Computed values

| formula | functional | remark | result |
|---|---|---|---|
| the reaction CH3CH2OH* + O* → CH3CH2O* + OH* on W(110) | harmonic transition-state theory on optB88-vdW//rev-vdW-DF2 | the same calculation in rev-vdW-DF2 missed its lab check on barriers; a lower minimum lies just before the saddle | log₁₀(k$_{1}$/s⁻¹), forward step, per site with θ = 1 for each adsorbed reactant, T = 200 °C 10.3; log₁₀(k$_{1}$/s⁻¹), forward step, per site with θ = 1 for each adsorbed reactant, T = 300 °C 10.6; log₁₀(k$_{1}$/s⁻¹), forward step, per site with θ = 1 for each adsorbed reactant, T = 400 °C 10.8 |
| Mo(NH$_{3}$)Br$_{2}$* → Mo(NH$_{3}$)Br* + Br* on the Mo/N-terminated β-Mo$_{2}$N(001) surface | rev-vdW-DF2 | - | molybdenum-bromine distance in the activated complex (bond being broken) 3.07 Å; magnitude of the TS imaginary frequency with the slab atoms held fixed 70 cm⁻¹; net atomic Bader charges summed over the adsorbate in the transition state -0.49 e; zero-point energy contribution to the forward activation barrier -0.02 eV |